DFT results

r2SCAN on HSE06 geometries gives a defect pair of B substituting for Si and F in an interstitial position in α-quartz silica (charge -1, spin 1/2, about C1 symmetry, nucleus: B with 3 O at 1.36 to 1.37 Å, part of the defect, 3.24 Å from the atom with the most spin) a ¹¹B quadrupolar coupling constant CQ of 3.33 MHz and a Voronoi spin population of the atom of 0.000 electrons.
PBEsol predicts that a free-standing [100] NW (diameter 0.55 nm) of CoAl (cobalt aluminide) (space group Pm-3m, cubic) (6 atoms per unit cell, composition Al₃Co₃) (remark: its moments gain little, and may vanish with more k-points) has a maximum atomic magnetic moment of 0.59 μB, a minimum atomic magnetic moment m_min (negative when opposite to the largest moment) of -0.01 μB and a net total of the atom-resolved magnetic moments (6-atom cell) of 0.96 μB.
RPBE//r2SCAN+rVV10 predicts that the reaction N-H* + HfCp(NMe2)3 → N-Hf(C5H5)(NMe2)2* + HNMe2 (first ligand exchange) on β-Si₃N₄(0001) substrate with reactive-site densities of 6.0 NH₂/nm² and 6.0 NH/nm² (1.50 nm² surface cell) (remark: r2SCAN+rVV10 missed its lab check on barriers) has an Ea (relative to the adsorbed state) of 2.03 eV, a transition state energy with respect to the isolated reactants of 2.59 eV and a backward barrier from the adsorbed products of 0.14 eV.
r2SCAN + a Boltzmann size-effect model predicts that D019 Ir₃Mo (J ⟂ [11-20] within the (0001) surface plane, single crystal, Fuchs-Sondheimer-type diffuse surfaces with p = 0) (remark: not checked against measurements; its bulk resistivity comes from a calculation that missed its lab check) has a 295 K resistivity of a 5 nm-thick film of 20.8 uOhm cm, a 295 K resistivity of a 10 nm-thick film of 18.0 uOhm cm and a 295 K resistivity of a 20 nm-thick film of 16.5 uOhm cm.